Simulation summary

At the PBEsol on HSE06 geometries level, Pt on C's site in C (Fd-3m) (charge +1, spin 1/2, about C3v symmetry, nucleus: C with 4 C at 1.52 to 1.55 Å, 5.45 Å from the atom with the most spin, mean of 3 alike) shows an isotropic HFCC for ¹³C of 11.2 MHz, a dipolar ¹³C hyperfine coupling constant T (A∥ = a_iso + 2T) of 1.36 MHz and an atomic spin population (Voronoi partitioning) of 0.010 electrons.
At the HSE06 level, the complex formed by a substitutional Sc impurity at the Si site and an interstitial O atom (Sc_Si–O_i) in 4H-silicon carbide (4H polytype, charge +1, spin 1, on the quasi-cubic site of Si, about C1 symmetry, nucleus: C with 1 O at 1.37 Å, 2 Si at 1.83 Å and 1 Sc at 2.48 Å, with the most spin) (remark: the ground state is unsure) shows an isotropic HFCC for ¹³C of 38.1 MHz, a dipolar ¹³C hyperfine coupling constant T (A∥ = a_iso + 2T) of 30.3 MHz, an atomic spin population (Voronoi partitioning) of 0.617 electrons, a s-orbital spin population in the atom's PAW sphere of 0.022 electrons and a Np↑ − Np↓ in the atom's PAW sphere of 0.326 electrons.